First-principles data

Task: estimate the DFT-r2SCAN result for the 193Ir Mössbauer spectrum of Ni3Rh2Ir2 [C2/m].
Answer: Ir isomer shift relative to Ir metal 0.73 mm/s

Q: What does DFT-r2SCAN give for the 193Ir Mössbauer spectrum of Ir2TiSc [P4/mmm]?
A: The Ir isomer shift relative to Ir metal is 1.29 mm/s.

Task: estimate the DFT-r2SCAN result for the 193Ir Mössbauer spectrum of Sc6IrAg5 [Immm].
Answer: Ir isomer shift relative to Ir metal 2.12 mm/s

Task: estimate the DFT-r2SCAN result for the 193Ir Mössbauer spectrum of Al9IrSr [P63/mmc].
Answer: Ir isomer shift relative to Ir metal 0.87 mm/s

Q: What does DFT-r2SCAN give for the 193Ir Mössbauer spectrum of IrRuYSi2 [I-4m2]?
A: The Ir isomer shift relative to Ir metal is 0.15 mm/s.

Q: What does DFT-r2SCAN give for the 193Ir Mössbauer spectrum of IrTa7 [Pm-3]?
A: The Ir isomer shift relative to Ir metal is 1.25 mm/s and the QS(Ir) is 0.00 mm/s.

Task: estimate the DFT-r2SCAN result for the 193Ir Mössbauer spectrum of Cu3IrSr2Ge4 [P-4m2].
Answer: Ir isomer shift relative to Ir metal 0.17 mm/s

Task: estimate the DFT-r2SCAN result for the 193Ir Mössbauer spectrum of Mg2Ir2In [P4/mbm].
Answer: Ir isomer shift relative to Ir metal 0.25 mm/s

Task: estimate the DFT-r2SCAN result for the 193Ir Mössbauer spectrum of Sn2In3IrLa3 [P-62m].
Answer: Ir isomer shift relative to Ir metal 0.22 mm/s

Task: estimate the DFT-r2SCAN result for the 193Ir Mössbauer spectrum of Zn2Ir2Co2TiZr [P-4m2].
Answer: Ir isomer shift relative to Ir metal 0.92 mm/s

Task: estimate the DFT-r2SCAN result for the 193Ir Mössbauer spectrum of Ir2TiY [Fm-3m].
Answer: Ir isomer shift relative to Ir metal 1.27 mm/s and QS(Ir) 0.00 mm/s

Task: estimate the DFT-r2SCAN result for the 193Ir Mössbauer spectrum of In3Ir2RhY3 [P-62m].
Answer: Ir isomer shift relative to Ir metal 1.36 mm/s

Task: estimate the r²SCAN+rVV10 result for the 193Ir Mössbauer spectrum of Ir2Sr3Sb4 [C2/m].
Answer: Ir isomer shift relative to Ir metal -0.86 mm/s

Q: What does DFT-r2SCAN give for the 193Ir Mössbauer spectrum of IrNi3B2 [C2/m]?
A: The Ir isomer shift relative to Ir metal is -0.02 mm/s.

Q: What does DFT-r2SCAN give for the 193Ir Mössbauer spectrum of La8CoRh2Ir [P2/m]?
A: The Ir isomer shift relative to Ir metal is 3.66 mm/s.

Q: What does DFT-r2SCAN give for the 193Ir Mössbauer spectrum of Mg3IrZn2 [P2/m]?
A: The Ir isomer shift relative to Ir metal is -0.18 mm/s.

Q: What does DFT-r2SCAN give for the 193Ir Mössbauer spectrum of IrRhFe6 [P4/mmm]?
A: The Ir isomer shift relative to Ir metal is 0.75 mm/s.

Q: What does DFT-r2SCAN give for the 193Ir Mössbauer spectrum of AuIrMg2 [I4/mmm]?
A: The Ir isomer shift relative to Ir metal is -0.09 mm/s.

Task: estimate the DFT-r2SCAN result for the 193Ir Mössbauer spectrum of IrCuIn4 [P4/mmm].
Answer: Ir isomer shift relative to Ir metal -0.04 mm/s

Q: What does DFT-r2SCAN give for the 193Ir Mössbauer spectrum of CuIrLa4 [P21/m]?
A: The Ir isomer shift relative to Ir metal is 2.95 mm/s.

Q: What does DFT-r2SCAN give for the 193Ir Mössbauer spectrum of Pt2IrMg7 [P3m1]?
A: The Ir isomer shift relative to Ir metal is 1.22 mm/s.

Task: estimate the DFT-r2SCAN result for the 193Ir Mössbauer spectrum of Ir2ScSi2 [I4/mmm].
Answer: Ir isomer shift relative to Ir metal -0.03 mm/s

Q: What does DFT-r2SCAN give for the 193Ir Mössbauer spectrum of Ga10IrLa2 [I4/mmm]?
A: The Ir isomer shift relative to Ir metal is -0.02 mm/s.

Q: What does DFT-r2SCAN give for the 193Ir Mössbauer spectrum of Ir2Mg2P [P4/mbm]?
A: The Ir isomer shift relative to Ir metal is -0.31 mm/s.

Task: estimate the DFT-r2SCAN result for the 193Ir Mössbauer spectrum of Ir2AgSn4 [R-3m].
Answer: Ir isomer shift relative to Ir metal -0.02 mm/s

Q: What does DFT-r2SCAN give for the 193Ir Mössbauer spectrum of Zn11IrMg17 [Cm]?
A: The Ir isomer shift relative to Ir metal is 0.09 mm/s.

Task: estimate the DFT-r2SCAN result for the 193Ir Mössbauer spectrum of IrNi3Sc2Ge4 [P-4m2].
Answer: Ir isomer shift relative to Ir metal -0.07 mm/s

Task: estimate the DFT-r2SCAN result for the 193Ir Mössbauer spectrum of V3IrN [Cmcm].
Answer: Ir isomer shift relative to Ir metal 1.72 mm/s

Q: What does DFT-r2SCAN give for the 193Ir Mössbauer spectrum of C15 Ir2Nd?
A: The Ir isomer shift relative to Ir metal is 1.01 mm/s.

Task: estimate the DFT-r2SCAN result for the 193Ir Mössbauer spectrum of Ga9Ir2Sc3 [Immm].
Answer: Ir isomer shift relative to Ir metal -0.68 mm/s

Q: What does DFT-r2SCAN give for the 193Ir Mössbauer spectrum of AuIrS2O8 [C2/m]?
A: The Ir isomer shift relative to Ir metal is -2.91 mm/s.

Task: estimate the r²SCAN+rVV10 result for the 193Ir Mössbauer spectrum of IrAuF6 [P-1].
Answer: Ir isomer shift relative to Ir metal -1.51 mm/s